{"formula": "low-density amorphous InGaZnO4 (5.53 g/cm³)", "case": "Zn atom (neighbours O at 1.94, 1.99, 2.01 and 2.02 Å; nearest metal Zn at 2.92 Å; 2.48 Å from the defect) at interstitial H (charge 0; as H on metal; nearest metals Zn at 1.8 Å, Zn at 1.8 Å, Zn at 2.5 Å, Zn at 2.6 Å and Ga at 2.8 Å)", "xc": "LAK on r2SCAN geometries", "remark": "a learned potential made the glass; the structure isn't a minimum in HSE06; the isotropic part lacks core polarization; this form is never the stable one in HSE06", "isotropic ⁶⁷Zn hyperfine coupling [MHz]": -6.1, "principal ⁶⁷Zn hyperfine value (smallest in size) [MHz]": -5.2, "principal ⁶⁷Zn hyperfine value (middle in size) [MHz]": -6.1, "principal ⁶⁷Zn hyperfine value (largest in size) [MHz]": -6.8}
{"formula": "amorphous oxide of In and Zn in the atomic ratio 1:3", "case": "Zn atom (neighbours O at 1.90, 2.06, 2.09 and 2.10 Å; H at 1.72 Å; nearest metal Zn at 2.86 Å; 1.72 Å from the defect) at interstitial H (charge 0; as H on metal; nearest metals Zn at 1.7 Å, Zn at 2.0 Å, Zn at 2.0 Å, Zn at 2.7 Å and Zn at 3.1 Å)", "xc": "HSE06 on r2SCAN geometries", "remark": "a learned potential made the glass; the structure isn't a minimum in HSE06; the isotropic part lacks core polarization; this form is never the stable one in HSE06", "isotropic ⁶⁷Zn hyperfine coupling [MHz]": 33.5, "principal ⁶⁷Zn hyperfine value (smallest in size) [MHz]": 20.6, "principal ⁶⁷Zn hyperfine value (middle in size) [MHz]": 29.7, "principal ⁶⁷Zn hyperfine value (largest in size) [MHz]": 50.2}
{"formula": "amorphous oxide of Ga and Zn in the atomic ratio 1:5", "case": "Zn atom (neighbours O at 1.97, 1.98, 2.01 and 2.04 Å; H at 1.82 Å; nearest metal Zn at 2.82 Å; 1.82 Å from the defect) at interstitial H (charge 0; as H on metal; nearest metals Zn at 1.8 Å, Zn at 1.8 Å, Zn at 2.7 Å, Zn at 2.9 Å and Zn at 2.9 Å)", "xc": "HSE06 on r2SCAN geometries", "remark": "a learned potential made the glass; the isotropic part lacks core polarization; this form is never the stable one in HSE06", "isotropic ⁶⁷Zn hyperfine coupling [MHz]": -52.3, "principal ⁶⁷Zn hyperfine value (smallest in size) [MHz]": -38.1, "principal ⁶⁷Zn hyperfine value (middle in size) [MHz]": -51.8, "principal ⁶⁷Zn hyperfine value (largest in size) [MHz]": -67.0}
{"formula": "amorphous oxide of Ga and Zn in the atomic ratio 1:2", "case": "Zn atom (neighbours O at 1.93, 1.97 and 2.03 Å; nearest metal Zn at 2.78 Å; 1.8 Å from the defect) at an O vacancy (charge +1; the missing O was bonded to 4 Zn; nearest metals Zn at 1.8 Å, Zn at 2.2 Å, Zn at 2.2 Å, Zn at 2.5 Å and Zn at 3.3 Å)", "xc": "HSE06 on r2SCAN geometries", "remark": "not checked against measurements; a learned potential made the glass; it may ionize in a larger cell; the isotropic part lacks core polarization; this form is never the stable one in HSE06", "isotropic ⁶⁷Zn hyperfine coupling [MHz]": 211, "principal ⁶⁷Zn hyperfine value (smallest in size) [MHz]": 204, "principal ⁶⁷Zn hyperfine value (middle in size) [MHz]": 207, "principal ⁶⁷Zn hyperfine value (largest in size) [MHz]": 222}
{"formula": "a-InGaZnO (In:Ga:Zn = 1:1:4)", "case": "Zn atom (neighbours O at 1.91, 1.98 and 1.99 Å; nearest metal Ga at 2.71 Å; 2.99 Å from the defect) at an O vacancy holding one H (charge 0; as H on metal; the missing O was bonded to 2 Ga and 2 Zn; nearest metals Zn at 1.4 Å, Ga at 1.9 Å, Ga at 2.3 Å, Zn at 2.6 Å and Zn at 3.0 Å)", "xc": "HSE06 on r2SCAN geometries", "remark": "not checked against measurements; a learned potential made the glass; the isotropic part lacks core polarization; this form is never the stable one in HSE06", "isotropic ⁶⁷Zn hyperfine coupling [MHz]": 190, "principal ⁶⁷Zn hyperfine value (smallest in size) [MHz]": 177, "principal ⁶⁷Zn hyperfine value (middle in size) [MHz]": 183, "principal ⁶⁷Zn hyperfine value (largest in size) [MHz]": 212}
{"formula": "a-InGaZnO (In:Ga:Zn = 1:1:2)", "case": "Zn atom (neighbours O at 1.99, 2.03, 2.05 and 2.07 Å; H at 1.71 Å; nearest metal Zn at 2.91 Å; 1.71 Å from the defect) at interstitial H (charge 0; as H on metal; nearest metals Zn at 1.7 Å, Zn at 1.7 Å, Ga at 2.7 Å, Zn at 3.1 Å and In at 3.2 Å)", "xc": "HSE06 on r2SCAN geometries", "remark": "a learned potential made the glass; the structure isn't a minimum in HSE06; the isotropic part lacks core polarization; this form is never the stable one in HSE06", "isotropic ⁶⁷Zn hyperfine coupling [MHz]": -35.8, "principal ⁶⁷Zn hyperfine value (smallest in size) [MHz]": -22.7, "principal ⁶⁷Zn hyperfine value (middle in size) [MHz]": -34.9, "principal ⁶⁷Zn hyperfine value (largest in size) [MHz]": -49.9}
{"formula": "a-InGaZnO (In:Ga:Zn = 1:2:1)", "case": "Zn atom (neighbours O at 1.93, 1.93 and 2.08 Å; nearest metal Ga at 2.81 Å; 2.14 Å from the defect) at an O vacancy holding one H (charge 0; as H on metal; the missing O was bonded to 2 Ga and 1 Zn; nearest metals Ga at 1.6 Å, Zn at 2.1 Å, Ga at 2.3 Å, Ga at 3.1 Å and Zn at 3.1 Å)", "xc": "DFT-r2SCAN", "remark": "not checked against measurements; a learned potential made the glass; the isotropic part lacks core polarization; this form is never the stable one in HSE06", "isotropic ⁶⁷Zn hyperfine coupling [MHz]": 225, "principal ⁶⁷Zn hyperfine value (smallest in size) [MHz]": 213, "principal ⁶⁷Zn hyperfine value (middle in size) [MHz]": 217, "principal ⁶⁷Zn hyperfine value (largest in size) [MHz]": 244}
{"formula": "amorphous Ga-Zn oxide (Ga:Zn = 1:1)", "case": "Zn atom (neighbours O at 1.91, 1.91 and 2.00 Å; nearest metal Zn at 2.80 Å; 4.52 Å from the defect) at an O vacancy (charge +1; the missing O was bonded to 2 Ga and 1 Zn; nearest metals Ga at 1.9 Å, Zn at 1.9 Å, Ga at 2.5 Å, Zn at 3.0 Å and Ga at 3.4 Å)", "xc": "DFT-r2SCAN", "remark": "not checked against measurements; a learned potential made the glass; the isotropic part lacks core polarization; this form is never the stable one in HSE06", "isotropic ⁶⁷Zn hyperfine coupling [MHz]": 6.6, "principal ⁶⁷Zn hyperfine value (smallest in size) [MHz]": 6.0, "principal ⁶⁷Zn hyperfine value (middle in size) [MHz]": 6.5, "principal ⁶⁷Zn hyperfine value (largest in size) [MHz]": 7.3}
{"formula": "a-InGaZnO (In:Ga:Zn = 1:3:6)", "case": "Zn atom (neighbours O at 1.96, 2.00, 2.12 and 2.16 Å; H at 1.72 Å; nearest metal Zn at 3.16 Å; 1.72 Å from the defect) at interstitial H (charge 0; as H on metal; nearest metals Zn at 1.7 Å, Zn at 1.7 Å, Ga at 2.5 Å, Zn at 2.9 Å and In at 3.4 Å)", "xc": "LAK on r2SCAN geometries", "remark": "a learned potential made the glass; the structure isn't a minimum in HSE06; the isotropic part lacks core polarization; this form is never the stable one in HSE06", "isotropic ⁶⁷Zn hyperfine coupling [MHz]": -12.6, "principal ⁶⁷Zn hyperfine value (smallest in size) [MHz]": 5.0, "principal ⁶⁷Zn hyperfine value (middle in size) [MHz]": -16.3, "principal ⁶⁷Zn hyperfine value (largest in size) [MHz]": -26.5}
{"formula": "a-InGaZnO (In:Ga:Zn = 2:1:3)", "case": "Zn atom (neighbours O at 1.90, 1.92, 1.99 and 2.12 Å; nearest metal Ga at 2.83 Å; 6.59 Å from the defect) at an O vacancy (charge +1; the missing O was bonded to 3 In and 1 Zn; nearest metals In at 2.3 Å, In at 2.4 Å, Zn at 2.5 Å, In at 2.8 Å and Ga at 3.0 Å)", "xc": "LAK on r2SCAN geometries", "remark": "not checked against measurements; a learned potential made the glass; the isotropic part lacks core polarization; this form is never the stable one in HSE06", "isotropic ⁶⁷Zn hyperfine coupling [MHz]": -8.7, "principal ⁶⁷Zn hyperfine value (smallest in size) [MHz]": -7.8, "principal ⁶⁷Zn hyperfine value (middle in size) [MHz]": -8.8, "principal ⁶⁷Zn hyperfine value (largest in size) [MHz]": -9.5}
{"formula": "a-InGaZnO (In:Ga:Zn = 1:3:2)", "case": "Zn atom (neighbours O at 2.01, 2.02, 2.09 and 2.10 Å; H at 1.94 Å; nearest metal Ga at 2.89 Å; 1.94 Å from the defect) at interstitial H (charge 0; as H on metal; nearest metals Zn at 1.9 Å, In at 2.2 Å, Ga at 2.2 Å, Ga at 3.1 Å and Ga at 3.3 Å)", "xc": "DFT-r2SCAN", "remark": "a learned potential made the glass; the structure isn't a minimum in HSE06; the isotropic part lacks core polarization; this form is never the stable one in HSE06", "isotropic ⁶⁷Zn hyperfine coupling [MHz]": -20.0, "principal ⁶⁷Zn hyperfine value (smallest in size) [MHz]": -12.2, "principal ⁶⁷Zn hyperfine value (middle in size) [MHz]": -22.5, "principal ⁶⁷Zn hyperfine value (largest in size) [MHz]": -25.2}
{"formula": "a-InGaZnO (In:Ga:Zn = 5:1:6)", "case": "Zn atom (neighbours O at 1.95, 2.07 and 2.17 Å; H at 1.65 Å; nearest metal Zn at 2.80 Å; 1.65 Å from the defect) at an O vacancy holding one H (charge 0; as H on metal; the missing O was bonded to 1 In and 3 Zn; nearest metals Zn at 1.9 Å, Zn at 2.0 Å, In at 2.2 Å, Zn at 2.2 Å and Zn at 3.1 Å)", "xc": "HSE06 on r2SCAN geometries", "remark": "not checked against measurements; a learned potential made the glass; it may ionize in a larger cell; the isotropic part lacks core polarization; this form is never the stable one in HSE06", "isotropic ⁶⁷Zn hyperfine coupling [MHz]": 122, "principal ⁶⁷Zn hyperfine value (smallest in size) [MHz]": 114, "principal ⁶⁷Zn hyperfine value (middle in size) [MHz]": 116, "principal ⁶⁷Zn hyperfine value (largest in size) [MHz]": 137}